Computed values

formula  symmetry  measured  functional  ΔH_f [eV per atom]
rocksalt sodium chloride  Fm-3m, no. 225  formation enthalpy -414 kJ/mol, or -2.15 eV/atom (298 K)  r2SCAN  -2.1
Cu2 Pt1  P-3m1, no. 164  -  r2SCAN  -0.1
Ge1 Ir1 Y1  Pnma, no. 62  -  r2SCAN  -1.0
Y2AsS  R-3m  -  r2SCAN  -2.1